DFT results

formula & space group & functional & mean imaginary dielectric constant ε₂ due to interband transitions at wavelengths of 800 to 2500 nm \\
\hline
MgFeRh & P4/nmm & r2SCAN & 24 \\